DFT results

* MoBeO4 [F-43m]: PET-OMat-S+D3(BJ) (machine-learned potential) volume 19.8 Å³/atom